amorphous In-Ga-Zn-O (In:Ga:Zn = 2:3:1), O vacancy (charge +1; the missing O was bonded to 1 In and 2 Ga; nearest metals Ga at 1.8 Å, In at 2.3 Å, Ga at 2.6 Å, Ga at 3.4 Å and Ga at 3.8 Å) by HSE06 (remark: not checked against measurements; a learned potential made the glass) → Eq − ½(E_(q−1) + E_(q+1)) (> 0: charge state q never stable) 0.85 eV
Pt(111)/a-HfO₂/Pt(111), model's 5 O atoms bonded to three Hf and one Pt in the amorphous HfO2 in a stack by PBEsol on r2SCAN geometries (remark: atoms' shifts narrowly missed their lab check; one small model of the interface; the stack has a lower, rebuilt form; the shift's zero is unsure by a few tenths of an eV) → average initial-state O 1s core-level shift relative to the mean line in amorphous HfO₂ 3 to 5.5 Å from the metal 0.82 eV, minimum initial-state O 1s core-level shift relative to the mean line in amorphous HfO₂ 3 to 5.5 Å from the metal 0.60 eV, highest initial-state O 1s chemical shift referenced to the mean peak position in amorphous HfO₂ between 3 and 5.5 Å from the metal 1.12 eV